MoAg2 (Cmcm) by PBEsol+DMFT => calculated band-gap energy 0.00 eV
Pd3Au3In2 (Pmmm), -0.5% uniaxial strain along [001] by GGA-PBEsol => energy relative to the unstrained structure 0.099 meV per atom, uniaxial tensile stress (negative in compression) -0.337 GPa
ZnGa$_2$GeO$_6$ (No. 164) by rev-vdW-DF2 (remark: without LO-TO splitting) => top zone-centre optical mode 767 1/cm
UAsTe (No. 129) by HSE => electronic DOS in a window of about ±0.2 eV centered on the Fermi energy 0.349 states/eV per atom, electron spin polarization in an energy window around E$_F$ 42.96 %, largest single-site spin moment (m$_{max}$) 2.065 μ_B [experimental value: UAsTe (I4/mmm): ordered moment 1.29 μB (for U, neutron diffraction)]
Ca$_2$HfSc$_3$Ir$_4$ (No. 21) by OFR2 => electronic DOS in a window of about ±0.2 eV centered on the Fermi energy 0.439 states/eV per atom
Ti2SnPtS8 (P3m1) by LDA (remark: doubtful: it includes the strain energy of another functional's geometry) => enthalpy of formation -0.96 eV atom⁻¹
PtCuAl$_2$ (No. 44) by r²SCAN => mean atomic volume 14.1 Å³ per atom
Co$_2$MnGa (No. 123), ordered, space group P4/mmm, 33% unlike pairs by SOGGA => electron spin polarization in an energy window around E$_F$ 49.08 %, largest single-site spin moment (m$_{max}$) 2.833 μ_B [experimental value: Co2MnGa (L21, Fm-3m): ordered moment 3 μB (for Mn)]
Co$_2$PtPd (No. 123), uniaxially strained by +1% along [001] by LDA => calculated band-gap energy 0.00 eV
Sr$_4$Hg$_3$Ga (No. 25) by PET-MAD-S 1.6 (machine-learned potential) (remark: without LO-TO splitting) => top zone-centre optical mode 127 1/cm
Ca$_2$Pt$_2$GaSn$_3$ (No. 8), at p = 0.5 GPa by HSE => electronic DOS in a window of about ±0.2 eV centered on the Fermi energy 0.281 states/eV per atom
TaRuCu$_3$Pt (No. 8), ordered, space group Cm, 33% unlike pairs by r²SCAN => crystallographic density D$_x$ 13.63 g/cc, mean NN distance 2.467 Å, a-axis length 8.326 Å, b-axis length 5.083 Å, lattice constant c 8.246 Å, β angle of the conventional unit cell 111.2 °